Calculated properties

Task: estimate the HSE06 on r²SCAN+rVV10 geometries result for layered hexagonal (held flat) GaN with Y on 8.33% of the cation sites (clamped to the wurtzite phase's (0001) plane at -2% biaxial strain, one quasi-random Ga44Y4N48 cell) (remark: not checked against measurements).
Answer: energy relative to the wurtzite film 578.8 meV per formula unit

Task: estimate the RPBE result for CF adsorbate on the clean (111) surface of copper (intact molecule, surface coverage 1.14 nm^-2) (remark: the same calculation in r2SCAN+rVV10 missed its lab check).
Answer: adsorption energy (negative if bound) -2.90 eV